r2SCAN+rVV10//rev-vdW-DF2 run on elementary step RhCl(CO)2* + O* → RhCl(CO)* + CO2* on Rh(211) (remark: this method puts whole depositions too far uphill; the slab's lower magnetic state isn't used) finished: ΔE_rxn (species adsorbed separately) = -0.09 eV
r2SCAN on r2SCAN+rVV10 geometries run on a-SiCN:H with 39 at.% H (modeled as Si36N22C28H54), reaction Si-N + H2S → Si-SH + H-N of one molecule with one Si-N bond, at a single typical bond 1.81 Å long, where the attacked Si has 1 Si–H, 1 Si–N and 2 Si–C bonds and the leaving N has 3 N–Si bonds, the reacting one at 109° and 123° to the others (remark: barely checked against measurements; the glass is a bond-switching model; probably about 0.2 eV too low, to judge by coupled cluster on molecules; includes a lasting rearrangement of the glass) finished: TS energy (relative to the isolated molecule and bare glass) = 1.52 eV
rev-vdW-DF2//r2SCAN+rVV10 run on InMe3 adsorbed on fluorinated rutile TiO2(110), with 5.2 terminal F and 5.2 bridging F per nm², intact molecule, surface coverage 0.87 nm^-2 (remark: not checked against measurements; partly dissociated, with a bond stretched by over 18%; the gap nearly closes, so it's sensitive to the cell and method; depends on the slab's thickness; the surface is metastable, as it has a lower form; at best metastable, as a reacted form is lower in r2SCAN+rVV10) finished: ΔE_ads (negative means binding) = -1.09 eV
r2SCAN run on amorphous In-Ga-Zn oxide (In:Ga:Zn = 2:2:1), O atom (bonded to 2 Ga and 1 Zn; 2.91 Å from the defect) at interstitial H (charge +1; as a hydroxyl; nearest metals Ga at 2.3 Å, Ga at 2.5 Å, Zn at 2.6 Å, In at 2.7 Å and Zn at 3.2 Å) (remark: such values missed their lab check; a learned potential made the glass) finished: oxygen-17 quadrupolar coupling C_Q = 5.89 MHz, EFG asymmetry parameter η = 0.49
ωB97M-V//r2SCAN+rVV10 run on SiMe3(NHSiMe3) adsorbed on 4H-SiC(0001), with one OH on each top Si atom, coverage 0.56 per nm², intact (remark: not checked against measurements; an idealized termination) finished: ΔE_ads (negative means binding) = -0.63 eV
r2SCAN+rVV10 run on P21/c monoclinic phase of Hf0.5Zr0.5O2 with Fe dopants at 12.5% of cation sites and charge-neutralizing O vacancies at 3.12% of sites, cell and ions relaxed to zero stress, single Hf14Zr14Fe4O62 SQS cell finished: average effective coordination number of O = 3.3, average bond distance of O to its bonded neighbors = 2.109 Å
r2SCAN+rVV10//rev-vdW-DF2 run on the reaction RuO3* → RuO2* + O* on Ru(0001) precovered with 3.9 C per nm², 1.02 nm² cell (remark: this method puts whole depositions too far uphill; the layer rearranges into a higher form than its reference, and a lower one may exist; an adsorbed state may be short-lived; the search may have missed a lower arrangement of the layer) finished: ΔE_rxn (species adsorbed separately) = -0.59 eV
r2SCAN with half a core hole run on a-InGaZnO4 model prepared by cooling at 270 K/ps, O atom (neighbours Zn at 1.84 Å (which has 3 O), In at 2.09 Å (6 O), In at 2.11 Å (6 O); 3.0 Å from the defect) at an O vacancy (charge 0; the missing O was bonded to 1 In, 1 Ga and 2 Zn; nearest metals Ga at 1.7 Å, In at 1.8 Å, Zn at 2.5 Å, Zn at 2.6 Å and Ga at 3.4 Å) (remark: such values missed their lab check; a learned potential made the glass) finished: change in oxygen K-edge X-ray absorption onset energy from that of the same atom without the defect = -0.16 eV, O K-edge NEXAFS centroid shift referenced to the same atom without the defect = -0.15 eV
r2SCAN+rVV10 run on amorphous Al2O3 with 7.2 OH per nm², reaction Mo(CO)6 → Mo(CO)5* + CO at a full inhibitor layer of 1,3-dimethylimidazol-2-ylidene (bound by IMe → IMe*; 0.9 per nm²), 1.11 nm² cell (remark: one patch of a glass that a learned potential made; the slab has a lower form) finished: reacting Mo-O distance at the transition state = 2.73 Å, reacting Mo-C distance at the transition state = 2.75 Å
DD-PBE0 on HSE06 geometries run on diamond cubic Si (Fd-3m), Al on Si's site next to interstitial Ni, charge 0, spin 1/2, about Cs symmetry, nucleus: Al with 1 Ni at 2.36 Å and 4 Si at 2.39 to 2.56 Å, part of the defect, 2.36 Å from the atom with the most spin (remark: the isotropic part lacks core polarization) finished: isotropic ²⁷Al HFCC = 4.66 MHz, b(²⁷Al) = (A_∥ − A_iso)/2 = 12.9 MHz
HSE06 on r2SCAN geometries run on amorphous multicomponent oxide with In, Ga and Zn cations in a mole ratio of 5:1:6, O atom (bonded to 2 In and 1 Ga; 2.90 Å from the defect) at interstitial H (charge +1; as a hydroxyl; nearest metals In at 2.6 Å, In at 2.6 Å, In at 2.7 Å, In at 2.8 Å and Zn at 3.5 Å) (remark: such values missed their lab check; a learned potential made the glass; includes a lasting rearrangement of the glass) finished: oxygen-17 quadrupolar coupling C_Q = 5.91 MHz
r2SCAN run on 1.0×10²¹ cm⁻³ B-doped SiC (polytype 4H, P63mc, Si-site dopant fraction 2.08%), neutral impurity under periodic boundary conditions, hexagonal-layer site surrounded by 4 C, site-symmetry group 3m, cell held at the undoped r2SCAN lattice, without spin-orbit coupling (remark: the same calculation in HSE06 missed its lab check; another form is close in energy, and other methods may prefer it) finished: theoretical change in E_g on adding as many holes to the undoped host in jellium = 0.025 eV, hole optical effective mass (undoped host, same hole concentration, jellium background) = 1.08 m_0, unscreened ħω_p (undoped host, same hole concentration in jellium) = 1.13 eV